DFT results

| compound | symmetry | method | weight gain in the first step of sulfur uptake [%] |
|---|---|---|---|
| Ga2CoFe5 | #160 | DFT-r2SCAN | 2.7 |
| Ni7Si | Fm-3m | DFT-r2SCAN | 19.5 |
| GaCu4La | #65 | DFT-r2SCAN | 2.1 |
| Cu5Pd3 | #229 | DFT-r2SCAN | 6.7 |
| GaCuHf | #194 | DFT-r2SCAN | 8.6 |